Calculated properties

## Cl_O in amorphous In-Ga oxide (In:Ga = 3:1), averaged over sites
HSE06 (relaxed in HSE06) + transition-state theory with r²SCAN prefactors results
remark: a learned potential made the glass; not checked against measurements; a lower hop is often missed; one hop doesn't show how mobile it is
log10 of the lowest-barrier hop rate per second, charge +1, Cl moving to another site, at 100 °C: -4.8
log10 of the lowest-barrier hop rate per second, charge +1, Cl moving to another site, at 250 °C: 0.3
log10 of the lowest-barrier hop rate per second, charge +1, Cl moving to another site, at 400 °C: 3.1

## bare Re(0001), ordered monolayer of the amine C4H11N (R-NH2 → RNH2*, R = butyl), 5.08 molecules per nm², 1 per cell
r²SCAN+rVV10 on rev-vdW-DF2 geometries results
remark: not checked against measurements
per-molecule reaction energy ΔE_r (from the uncoated surface and gaseous reactant, ΔE_r < 0 favorable): -1.27 eV
work function of the unfunctionalized surface: 5.16 eV

## Ru at the Σ7 (321)[-111] symmetric tilt grain boundary in fcc Cu, 1.05 solute atoms per nm²
PBEsol results
remark: the same calculation in r2SCAN missed its lab check
segregation energy at the most favorable segregation site, referenced to the lowest-energy bulk Cu site (negative means segregation is favorable): -0.14 eV

## hydroxylated α-Al2O3(0001) with a bridging OH density of 15.3 nm⁻², band of the antisymmetric Mo-F stretch of F bonded to Mo (3 modes per cell) at the reacting site before the step O-MoF5* + H2O → O-MoF4(OH)* + HF (earlier: MoF6 binds at O-H and loses F as HF), 1.4 nm² per periodic cell
rev-vdW-DF2 results
remark: such values missed their lab check in r2SCAN+rVV10; less sure, as it couples to atoms that were held
intensity-weighted ⟨ν̃_harm⟩: 596 cm^-1

## hydroxyl-covered monoclinic HfO2(-111) with OH densities of 2.3 nm⁻² (terminal) and 2.3 nm⁻² (bridging), Ga atom (bonded to 3 Cl, and to O of the surface) of intact adsorbed GaCl3, adsorbate coverage of 0.76 per nm²
r²SCAN ΔSCF on r²SCAN+rVV10 geometries results
remark: its lab check passed, but had no case like this; its calibration, in a metal, may not carry over
Ga 2p3/2 core ionization energy (relative to the vacuum level of the surface with no adsorbate, calibrated using one experimental peak): 1123.60 eV

## the reaction Ni(iPr-dad)2* → Ni(CH3CH(CH3)NCHCHNC(CH3)CH3)(iPr-dad)* + H* on Al/Ni-terminated NiAl(110) precovered with 8.5 H per nm², 1.64 nm² cell, iPr-dad: 1,4-diisopropyl-1,4-diazabutadiene
harmonic transition-state theory on optB88-vdW//rev-vdW-DF2 results
remark: the same calculation in rev-vdW-DF2 missed its lab check on clean surfaces' barriers; may be too fast, as any rise to the separated fragments isn't counted
log10 k_f(200 °C) in s⁻¹: 4.7
log10 k_f(300 °C) in s⁻¹: 6.0
log10 k_f(400 °C) in s⁻¹: 6.9

## MgSiO3 glass, one H2O molecule
rev-vdW-DF2 on r²SCAN+rVV10 geometries results
remark: not checked against measurements; a learned potential made the glass; for the intact gas, which may also react with the glass
ΔE_sol (free gas → lowest-energy site, negative if exothermic, median over 5 cells): -1.20 eV

## bixbyite In2O3 (Ia-3), Rh-for-In substitution (RhIn), charge +1, spin 1/2, on the In site with 6 O at a mean 2.18 Å, about Ci symmetry, nucleus: O with 1 Rh at 1.99 Å and 3 In at 2.22 to 2.29 Å, 1.99 Å from the atom with the most spin, mean of 2 alike
HSE06 results
smallest-magnitude principal value of the ¹⁷O hyperfine tensor: 4.98 MHz
¹⁷O principal hyperfine coupling constant (middle by magnitude): 7.42 MHz
¹⁷O HFC principal value A_ii (greatest in magnitude): -27.9 MHz
core-polarisation term of the isotropic ¹⁷O HFCC: 7.91 MHz

## Si-Si bond cleavage in Si(SiH3)(OH)2-SiH3 (a cluster model of silicon) by OH⁻ in aqueous solution, 1 explicit waters beyond the reactants, c(etchant) = 1 mol/L, associative
r²SCAN-D4/SMD//B3LYP-D4 results
remark: this method missed its lab check; with so few waters the barrier may be far off
Δ‡G at 25 °C (greatest increase from the reactants or any preceding local minimum): 43.6 kJ/mol
log10 of the Eyring rate constant per bond (s⁻¹) at 25 °C and 1 M etchant: 5.2

## Janus monolayer Pb2SSe of SnS type with Pb–S in the top sublayer and Pb–Se in the bottom sublayer, uniform polarization reversal at fixed lattice
HSE06 on r²SCAN+rVV10 geometries results
remark: not checked against measurements; not at this method's own saddle
switching barrier E_b: 2.00 meV per 4-atom cell

## perovskite-phase BaTiO3 with Sr occupying 6 of the Ba sites and Hf occupying 6 of the Ti sites in 8 formula units, single SQS, fully relaxed, space group Cc, pseudocubic a ≤ b ≤ c
PBEsol on r²SCAN+rVV10 geometries results
remark: not checked against measurements
mean Z*_aa(Hf): 5.98 e
mean Hf BEC along b: 5.98 e
mean Born effective charge Z*_cc of Hf: 5.77 e
mean Z*_aa(Ti): 6.04 e
mean Ti BEC along b: 6.04 e
mean Born effective charge Z*_cc of Ti: 5.60 e

## the reaction Ti(CH3)Cl3* → TiCl3* + CH3* on Si/Ti-terminated Ti5Si3(0001)
rev-vdW-DF2 results
remark: a stray imaginary mode, so a lower structure may lie near; the program warned about an electronic state; it probably has a faster way to split
Ti–C distance in the transition state, breaking bond: 2.82 angstrom
ν‡ (magnitude of the imaginary frequency, fixed slab): 121 cm^-1
q_ads(TS), net Bader charge: -1.16 e
ZPE correction to the forward barrier: -0.08 eV

## 4H-SiC (P6_3mc), complex formed by a P-for-C substitution and a Mg-for-Si substitution (PC–MgSi), on the quasi-cubic site of C and the quasi-cubic site of Si, net spin 1 μB at charge 0 and 0 μB at charge -1
HISS results
remark: such values missed their lab check
emission FWHM at 0 K for electron capture in charge state 0: 0.45 eV
emission bandwidth at 0 K for hole capture by a center of charge -1: 0.41 eV

## SiH2Cl2 on the fluorinated MgO(111) surface (bridging F, 13.1 per nm²), adsorbed without dissociation, 1.09/nm²
HSE06-D3//r²SCAN+rVV10 results
remark: not checked against measurements
E_ads (negative for stable adsorption): -0.46 eV

## Si0.5Ge0.5(100) dimer row with OH on Si and H on Ge in every dimer, alternating side to side, gain peak (mostly the antisymmetric deformation of CH3 bonded to N; the higher in wavenumber of 2 such) in the infrared difference spectrum (after less before, reacting groups only, field normal to the surface, 20 cm-1 line width) of the step O-H* + Hf(NMe2)4 → O-Hf(NMe2)3* + HNMe2, 1.2 nm² per periodic cell
r²SCAN+rVV10 results
remark: one random arrangement of the alloy; the product may have lower forms
ω_harm: 1485 cm^-1

## hexagonal La2O3 (P-3m1), C on La's site, net spin 2 μB at charge -3 and 1 μB at charge -4
HISS results
remark: the same atoms are lower as another defect; the host also self-traps holes; such values missed their lab check
vertical PL energy, valence band hole captured by the defect at q = -4: 3.86 eV

## amorphous In-Ga-Zn oxide (In:Ga:Zn = 4:1:1), O atom (bonded to 3 In; 2.72 Å from the defect) at interstitial H (charge +1; as a hydroxyl; nearest metals In at 2.4 Å, In at 2.6 Å, In at 2.7 Å, Ga at 2.8 Å and Ga at 2.8 Å)
HSE06 on r²SCAN geometries results
remark: such values missed their lab check; a learned potential made the glass; includes a lasting rearrangement of the glass
¹⁷O QCC (C_Q): 6.06 MHz

## H-covered Ge(001)-2×1, reaction SiH4(g) + H* → SiH3* + H2(g) (exchange with a surface group; the molecule's Si atom gives one of its own H atoms to the leaving group, and takes the surface's) at a surface Sn atom next to Ge, 2.56 nm² cell
ωB97M-V//r²SCAN+rVV10 with a CCSD(T) cluster correction results
remark: not checked against measurements; a lower path may exist
ΔE‡ (from the adsorbed state): 2.61 eV
energy of the transition state above the separated reactants: 2.36 eV
activation energy of the reverse reaction starting from the adsorbed products: 2.74 eV
maximum uphill energy along the full pathway through desorption, from any state to any later one: 2.61 eV

## SiO2 (amorphous, free surface OH: 1.4 nm⁻²), etch step (*O)Si(OH)3 + H2O(g) → *OH + Si(OH)4(g) (H2O breaking the last Si-O back bond; once the site has reacted with 2 H2O), initial coordination shell of the reacting Si: 4 O at 1.61, 1.63, 1.63 and 1.63 Å, scissile bond 1.63 Å, supercell area 1.45 nm²
transition-state theory on HSE06-D3(BJ)//r²SCAN+rVV10 with a ωB97M-V cluster correction results
remark: r2SCAN+rVV10 missed its lab check on barriers; one patch of a glass that a learned potential made; one site of one small amorphous model; the reference surface relaxed to a lower form; the surface is metastable, as it has a lower form
base-10 logarithm of the reaction rate in s⁻¹ per unoccupied site, starting from the gaseous reactant at 1 Torr and 25 °C: -15.1
base-10 logarithm of the reaction rate in s⁻¹ per unoccupied site, starting from the gaseous reactant at 1 Torr and 250 °C: -8.0
base-10 logarithm of the reaction rate in s⁻¹ per unoccupied site, starting from the gaseous reactant at 1 Torr and 600 °C: -4.1
log10 k (k in s⁻¹, reaction from the adsorbed state, 25 °C): -14.7
log10 k (k in s⁻¹, reaction from the adsorbed state, 250 °C): -3.4
log10 k (k in s⁻¹, reaction from the adsorbed state, 600 °C): 2.6

## CuAu-ordered GaAlAs2 (P-4m2), vanadium (V, which isn't a vacancy) on Al's site, an ordered alloy
r2SCAN results
N_unpaired (q = 0): 2
N_unpaired (q = -1): 3
V local moment for q = 0 (PAW sphere): 1.95 μB
V local moment for q = -1 (PAW sphere): 2.38 μB

## TiSi2 (Fddd), migration of the P interstitial, resting state: P_Si + kicked-out Si, ∥ [100] (fastest direction), cell setting a ≤ b ≤ c, 1 bar P2 atmosphere, hypothetical dilute solution without compound formation
r²SCAN + harmonic transition-state theory results
remark: not checked against measurements; the lowest interstitial has a host atom off its site, which may take a high barrier to reach; in the undisturbed crystal it would dissolve less, bind to vacancies more strongly and perhaps move faster; one saddle of the network is mostly a move of host atoms, with an assumed prefactor; an unconverged hop may be higher
log10 permeability in atoms/(m·s) at 100 °C: -3.5

## Si-I, complex formed by S on a lattice site and As on a lattice site (SSi–AsSi), charge 0, spin 1/2, about Cs symmetry, nucleus: As with 3 Si at 2.37 Å, part of the defect, 4.01 Å from the atom with the most spin
HSE06 results
remark: the cell is far too small for this state
⁷⁵As NQCC: -105 MHz
nuclear quadrupole coupling asymmetry η: 0.01
integrated spin magnetization in the atom's Voronoi volume: 0.007 electrons
spin-up minus spin-down s occupation in the atom's PAW sphere: 0.005 electrons
p-orbital spin population in the atom's PAW sphere: -0.001 electrons

## amorphous In-Zn oxide (In:Zn = 2:1), In atom (bonded to 5 O and 1 H; to 6 O without the defect; 2.31 Å from the defect) at an O vacancy holding two H (charge +2; as one H on metal and a hydroxyl; the missing O was bonded to 4 In; nearest metals In at 1.9 Å, In at 2.4 Å, In at 2.5 Å, In at 2.9 Å and Zn at 3.5 Å)
HSE06 on r²SCAN geometries results
remark: such values missed their lab check, which had only other elements; a learned potential made the glass
¹¹⁵In NMR quadrupolar coupling parameter C_Q: 291 MHz

## a-In–Ga–Zn–O with cation ratio In:Ga:Zn = 3:2:1, O atom (bonded to 3 In and 1 Ga; 3.09 Å from the defect) (the lower in coupling of 2 such) at interstitial H (charge +1; as a hydroxyl; nearest metals Ga at 2.4 Å, In at 2.6 Å, Ga at 2.7 Å, Ga at 3.1 Å and Ga at 3.2 Å)
r2SCAN results
remark: such values missed their lab check; a learned potential made the glass; includes a lasting rearrangement of the glass
¹⁷O QCC (C_Q): -0.85 MHz
asymmetry parameter of the nuclear quadrupole interaction: 0.87